At the r²SCAN level, an O atom (bonded to 2 Ga and 1 Zn; 3.45 Å from the defect) at an O vacancy (charge 0; the missing O was bonded to 1 Ga and 2 Zn; nearest metals Ga at 1.5 Å, Zn at 1.6 Å, Zn at 2.0 Å, Ga at 3.1 Å and Zn at 3.6 Å) in amorphous Ga-Zn-O with Ga:Zn = 1:2 (remark: such values missed their lab check; a learned potential made the glass; the sign means little, as η is near 1) shows a C_Q (e²qQ/h) of ¹⁷O of 4.49 MHz and an asymmetry parameter η of the electric field gradient tensor of 0.93.